{"compound": "Ca₂Mg₂CuAs₃", "space_group": "P6₃/mmc", "method": "r2SCAN+rVV10", "maximum acousto-optic figure of merit M_2 for longitudinal waves [10⁻¹⁵ s³/kg]": 17.63, "largest Brillouin scattering figure of merit n⁷p²/ρv [10⁻⁹ m² s/kg]": 49.0, "mean refractive index change per unit pressure [10⁻³ per GPa]": -3.43, "maximum stress-optic constant C [per TPa]": 20.98}
{"compound": "thallium indium disulfide-III", "method": "r2SCAN+rVV10", "maximum acousto-optic figure of merit M_2 for longitudinal waves [10⁻¹⁵ s³/kg]": 26.61, "largest Brillouin scattering figure of merit n⁷p²/ρv [10⁻⁹ m² s/kg]": 1214, "mean refractive index change per unit pressure [10⁻³ per GPa]": 20.03, "maximum stress-optic constant C [per TPa]": 22.44}
{"compound": "KLiS", "space_group": "P6₃/mmc", "method": "r2SCAN+rVV10", "maximum acousto-optic figure of merit M_2 for longitudinal waves [10⁻¹⁵ s³/kg]": 1.46, "largest Brillouin scattering figure of merit n⁷p²/ρv [10⁻⁹ m² s/kg]": 55.1, "mean refractive index change per unit pressure [10⁻³ per GPa]": 6.30, "maximum stress-optic constant C [per TPa]": 4.70}
{"compound": "In2SiTe6", "space_group": "C2/c", "method": "r2SCAN+rVV10", "maximum acousto-optic figure of merit M_2 for longitudinal waves [10⁻¹⁵ s³/kg]": 1301.9, "largest Brillouin scattering figure of merit n⁷p²/ρv [10⁻⁹ m² s/kg]": 10197, "mean refractive index change per unit pressure [10⁻³ per GPa]": 207.60, "maximum stress-optic constant C [per TPa]": 123.95}
{"compound": "Zn₂NI", "space_group": "Pnma", "method": "r2SCAN+rVV10", "maximum acousto-optic figure of merit M_2 for longitudinal waves [10⁻¹⁵ s³/kg]": 6.53, "largest Brillouin scattering figure of merit n⁷p²/ρv [10⁻⁹ m² s/kg]": 115.1, "mean refractive index change per unit pressure [10⁻³ per GPa]": 6.47, "maximum stress-optic constant C [per TPa]": 8.20}
{"compound": "LiLa(CN₂)₂", "space_group": "P2₁/m", "method": "r2SCAN+rVV10", "maximum acousto-optic figure of merit M_2 for longitudinal waves [10⁻¹⁵ s³/kg]": 9.40, "largest Brillouin scattering figure of merit n⁷p²/ρv [10⁻⁹ m² s/kg]": 553.5, "mean refractive index change per unit pressure [10⁻³ per GPa]": 4.88, "maximum stress-optic constant C [per TPa]": 36.9}
{"compound": "CuSi₂P₃", "space_group": "Cc", "method": "r2SCAN+rVV10", "maximum acousto-optic figure of merit M_2 for longitudinal waves [10⁻¹⁵ s³/kg]": 27.86, "largest Brillouin scattering figure of merit n⁷p²/ρv [10⁻⁹ m² s/kg]": 305.5, "mean refractive index change per unit pressure [10⁻³ per GPa]": -4.52, "maximum stress-optic constant C [per TPa]": 35.2}
{"compound": "MgZn₂Se₃", "space_group": "Cc", "method": "r2SCAN+rVV10", "maximum acousto-optic figure of merit M_2 for longitudinal waves [10⁻¹⁵ s³/kg]": 2.83, "largest Brillouin scattering figure of merit n⁷p²/ρv [10⁻⁹ m² s/kg]": 14.5, "mean refractive index change per unit pressure [10⁻³ per GPa]": -1.35, "maximum stress-optic constant C [per TPa]": 20.3}
{"compound": "ordered Mg₀.₂₅Zn₀.₇₅S", "space_group": "P4̄3m", "method": "r2SCAN+rVV10", "maximum acousto-optic figure of merit M_2 for longitudinal waves [10⁻¹⁵ s³/kg]": 0.98, "largest Brillouin scattering figure of merit n⁷p²/ρv [10⁻⁹ m² s/kg]": 49.3, "mean refractive index change per unit pressure [10⁻³ per GPa]": 0.83, "maximum stress-optic constant C [per TPa]": 16.9}
{"compound": "ordered Hg₀.₂₅Cd₀.₇₅Se", "space_group": "P4̄3m", "method": "r2SCAN+rVV10", "maximum acousto-optic figure of merit M_2 for longitudinal waves [10⁻¹⁵ s³/kg]": 27.99, "largest Brillouin scattering figure of merit n⁷p²/ρv [10⁻⁹ m² s/kg]": 346.9, "mean refractive index change per unit pressure [10⁻³ per GPa]": -14.95, "maximum stress-optic constant C [per TPa]": 23.71}
{"compound": "CaZrV₂O₈", "space_group": "I4̄m2", "method": "r2SCAN+rVV10", "maximum acousto-optic figure of merit M_2 for longitudinal waves [10⁻¹⁵ s³/kg]": 1.82, "largest Brillouin scattering figure of merit n⁷p²/ρv [10⁻⁹ m² s/kg]": 172, "mean refractive index change per unit pressure [10⁻³ per GPa]": 1.89, "maximum stress-optic constant C [per TPa]": 14.95}
{"compound": "La8Nb7VO32", "space_group": "P2", "method": "r2SCAN+rVV10", "maximum acousto-optic figure of merit M_2 for longitudinal waves [10⁻¹⁵ s³/kg]": 6.70, "largest Brillouin scattering figure of merit n⁷p²/ρv [10⁻⁹ m² s/kg]": 237.3, "mean refractive index change per unit pressure [10⁻³ per GPa]": 7.15, "maximum stress-optic constant C [per TPa]": 13.74}
{"compound": "orthorhombic distrontium germanide", "space_group": "Pnma", "method": "r²SCAN", "maximum acousto-optic figure of merit M_2 for longitudinal waves [10⁻¹⁵ s³/kg]": 51.10, "largest Brillouin scattering figure of merit n⁷p²/ρv [10⁻⁹ m² s/kg]": 1713.5, "mean refractive index change per unit pressure [10⁻³ per GPa]": -13.57, "maximum stress-optic constant C [per TPa]": 40.29}
{"compound": "PbZrO₄", "space_group": "I4₁/a", "method": "r2SCAN+rVV10", "maximum acousto-optic figure of merit M_2 for longitudinal waves [10⁻¹⁵ s³/kg]": 12.39, "largest Brillouin scattering figure of merit n⁷p²/ρv [10⁻⁹ m² s/kg]": 938.4, "mean refractive index change per unit pressure [10⁻³ per GPa]": -4.82}
{"compound": "Zn₂BeO₃", "space_group": "Imm2", "method": "r2SCAN+rVV10", "maximum acousto-optic figure of merit M_2 for longitudinal waves [10⁻¹⁵ s³/kg]": 0.69, "largest Brillouin scattering figure of merit n⁷p²/ρv [10⁻⁹ m² s/kg]": 11.4, "mean refractive index change per unit pressure [10⁻³ per GPa]": -1.05, "maximum stress-optic constant C [per TPa]": 3.40}
{"compound": "ordered In₁.₅Ga₀.₅O₃", "space_group": "R3̄", "method": "r2SCAN+rVV10", "maximum acousto-optic figure of merit M_2 for longitudinal waves [10⁻¹⁵ s³/kg]": 2.52, "largest Brillouin scattering figure of merit n⁷p²/ρv [10⁻⁹ m² s/kg]": 115, "mean refractive index change per unit pressure [10⁻³ per GPa]": -4.12, "maximum stress-optic constant C [per TPa]": 4.02}
{"compound": "Al₂(CN₂)₃", "space_group": "R3̄c", "method": "r2SCAN+rVV10", "maximum acousto-optic figure of merit M_2 for longitudinal waves [10⁻¹⁵ s³/kg]": 0.71, "largest Brillouin scattering figure of merit n⁷p²/ρv [10⁻⁹ m² s/kg]": 245.8, "mean refractive index change per unit pressure [10⁻³ per GPa]": 2.36, "maximum stress-optic constant C [per TPa]": 12}
{"compound": "Cs₂Bi₂ZnS₅", "space_group": "Pnma", "method": "r2SCAN+rVV10", "maximum acousto-optic figure of merit M_2 for longitudinal waves [10⁻¹⁵ s³/kg]": 31.14, "largest Brillouin scattering figure of merit n⁷p²/ρv [10⁻⁹ m² s/kg]": 1033, "mean refractive index change per unit pressure [10⁻³ per GPa]": 24.09, "maximum stress-optic constant C [per TPa]": 32.03}
{"compound": "monoclinic Dy2O3", "space_group": "C2/m", "method": "r2SCAN+rVV10", "maximum acousto-optic figure of merit M_2 for longitudinal waves [10⁻¹⁵ s³/kg]": 0.87, "largest Brillouin scattering figure of merit n⁷p²/ρv [10⁻⁹ m² s/kg]": 56.9, "mean refractive index change per unit pressure [10⁻³ per GPa]": 1.20, "maximum stress-optic constant C [per TPa]": 4.80}
{"compound": "cubic zinc telluride", "method": "r2SCAN+rVV10", "maximum acousto-optic figure of merit M_2 for longitudinal waves [10⁻¹⁵ s³/kg]": 11.83, "largest Brillouin scattering figure of merit n⁷p²/ρv [10⁻⁹ m² s/kg]": 36.0, "mean refractive index change per unit pressure [10⁻³ per GPa]": -3.68, "maximum stress-optic constant C [per TPa]": 32.39}
{"compound": "Ca₁₀(PO₄)₆S", "space_group": "P3̄", "method": "r²SCAN", "maximum acousto-optic figure of merit M_2 for longitudinal waves [10⁻¹⁵ s³/kg]": 0.45, "largest Brillouin scattering figure of merit n⁷p²/ρv [10⁻⁹ m² s/kg]": 38.9, "mean refractive index change per unit pressure [10⁻³ per GPa]": 3.16, "maximum stress-optic constant C [per TPa]": 1.72}
{"compound": "KNaS", "space_group": "Pnma", "method": "r2SCAN+rVV10", "maximum acousto-optic figure of merit M_2 for longitudinal waves [10⁻¹⁵ s³/kg]": 0.47, "largest Brillouin scattering figure of merit n⁷p²/ρv [10⁻⁹ m² s/kg]": 20.3, "mean refractive index change per unit pressure [10⁻³ per GPa]": 2.24, "maximum stress-optic constant C [per TPa]": 8.50}
{"compound": "CaRh₂O₄", "space_group": "Pnma", "method": "r²SCAN", "maximum acousto-optic figure of merit M_2 for longitudinal waves [10⁻¹⁵ s³/kg]": 7.47, "largest Brillouin scattering figure of merit n⁷p²/ρv [10⁻⁹ m² s/kg]": 63.7, "mean refractive index change per unit pressure [10⁻³ per GPa]": -1.90, "maximum stress-optic constant C [per TPa]": 12.05}
{"compound": "defect chalcopyrite mercury gallium selenide", "method": "r2SCAN+rVV10", "maximum acousto-optic figure of merit M_2 for longitudinal waves [10⁻¹⁵ s³/kg]": 19.39, "largest Brillouin scattering figure of merit n⁷p²/ρv [10⁻⁹ m² s/kg]": 559, "mean refractive index change per unit pressure [10⁻³ per GPa]": 11.96, "maximum stress-optic constant C [per TPa]": 41.27}
{"compound": "orthorhombic bismuth tantalate", "method": "r2SCAN+rVV10", "maximum acousto-optic figure of merit M_2 for longitudinal waves [10⁻¹⁵ s³/kg]": 10.09, "largest Brillouin scattering figure of merit n⁷p²/ρv [10⁻⁹ m² s/kg]": 444.6, "mean refractive index change per unit pressure [10⁻³ per GPa]": 6.28, "maximum stress-optic constant C [per TPa]": 10.7}
{"compound": "BeGeSb₂", "space_group": "I4̄2d", "method": "r2SCAN+rVV10", "maximum acousto-optic figure of merit M_2 for longitudinal waves [10⁻¹⁵ s³/kg]": 50.65, "largest Brillouin scattering figure of merit n⁷p²/ρv [10⁻⁹ m² s/kg]": 1179, "mean refractive index change per unit pressure [10⁻³ per GPa]": -22.68, "maximum stress-optic constant C [per TPa]": 26.05}
{"compound": "RbCu₂TaSe₄", "space_group": "Ama2", "method": "r2SCAN+rVV10", "maximum acousto-optic figure of merit M_2 for longitudinal waves [10⁻¹⁵ s³/kg]": 204.10, "largest Brillouin scattering figure of merit n⁷p²/ρv [10⁻⁹ m² s/kg]": 1353.2, "mean refractive index change per unit pressure [10⁻³ per GPa]": 55.93}
{"compound": "NaZn₂InTe₄", "space_group": "I4̄2m", "method": "r2SCAN+rVV10", "maximum acousto-optic figure of merit M_2 for longitudinal waves [10⁻¹⁵ s³/kg]": 36.91, "largest Brillouin scattering figure of merit n⁷p²/ρv [10⁻⁹ m² s/kg]": 12.6, "mean refractive index change per unit pressure [10⁻³ per GPa]": -4.58, "maximum stress-optic constant C [per TPa]": 55.9}
{"compound": "CuAlTeSe", "space_group": "Cc", "method": "r2SCAN+rVV10", "maximum acousto-optic figure of merit M_2 for longitudinal waves [10⁻¹⁵ s³/kg]": 10.20, "largest Brillouin scattering figure of merit n⁷p²/ρv [10⁻⁹ m² s/kg]": 176.9, "mean refractive index change per unit pressure [10⁻³ per GPa]": -1.44, "maximum stress-optic constant C [per TPa]": 36.6}
{"compound": "Dy₂GeO₅", "space_group": "C2/c", "method": "r2SCAN+rVV10", "maximum acousto-optic figure of merit M_2 for longitudinal waves [10⁻¹⁵ s³/kg]": 2.44, "largest Brillouin scattering figure of merit n⁷p²/ρv [10⁻⁹ m² s/kg]": 94.0, "mean refractive index change per unit pressure [10⁻³ per GPa]": 5.13, "maximum stress-optic constant C [per TPa]": 6.27}
{"compound": "Ag₂CdSiSe₂S₂", "space_group": "C2", "method": "r2SCAN+rVV10", "maximum acousto-optic figure of merit M_2 for longitudinal waves [10⁻¹⁵ s³/kg]": 27.43, "largest Brillouin scattering figure of merit n⁷p²/ρv [10⁻⁹ m² s/kg]": 1070.2, "mean refractive index change per unit pressure [10⁻³ per GPa]": 5.63, "maximum stress-optic constant C [per TPa]": 63}
{"compound": "Y₆WO₁₂", "space_group": "R3̄", "method": "r2SCAN+rVV10", "maximum acousto-optic figure of merit M_2 for longitudinal waves [10⁻¹⁵ s³/kg]": 0.61, "largest Brillouin scattering figure of merit n⁷p²/ρv [10⁻⁹ m² s/kg]": 54.5, "mean refractive index change per unit pressure [10⁻³ per GPa]": 1.33, "maximum stress-optic constant C [per TPa]": 5.40}